Task: estimate the r2SCAN+rVV10//rev-vdW-DF2 result for *CH₃CH + *O → *CH₃C + *OH on Mo(321) (remark: not checked against measurements).
Answer: reaction energy relative to isolated adsorbed species, without coadsorbate interactions 0.02 eV